First-principles data

With r²SCAN, we obtain for Hf2(PO4)2(SO4) (Cc) an electron effective mass along a direction 14° from [001] of 5.2 m₀, an electron mass in a direction 14° away from the perpendicular to the b–c plane of 7.8 m₀ and an electron effective mass along b of 10 m₀.

Calculations on the yttrium beryllium fluoride YBeF₅ (C2/c) with r²SCAN yield an E_hull of 71 meV atom⁻¹, a cohesive energy of 5.75 eV/atom and a D_calc of 2.99 g/cm^3.

Calculations on intermetallic GdCoIn₅ (P4/mmm) with r²SCAN (remark: metallic, and in good metals electrons carry most of the heat) yield a Pugh ratio (K/G) of 1.76, a longitudinal sound velocity of 3.86 km s⁻¹, a transverse wave speed c_T of 2.20 km s⁻¹, a Debye velocity of 2.44 km s⁻¹, a Debye temp. of 259 K and a glass limit of κ_lat of 0.58 W/m-K.

Calculations on BePo (beryllium polonide) (P6₃mc) with r2SCAN+rVV10 yield an E_hull of 6 meV atom⁻¹, a cohesive energy of 3.28 eV/atom, a D_calc of 7.25 g/cm^3 and a formation energy with SOC of 0.016 eV/atom. When BePo (sphalerite, F-43m) is measured, the density is 7.3 g/cm³.